* rhombohedral NaPS3 [R3c]: r2SCAN mass density 1.93 g/cm^3, signed distance to the hull of all other phases (positive above) 69 meV/atom, cohesive energy 3.29 eV/atom
* Y4SiBi2Br [I4/mmm]: r2SCAN mass density 6.31 g/cm^3, signed distance to the hull of all other phases (positive above) 70 meV/atom, DOS at EF 0.32 per eV per atom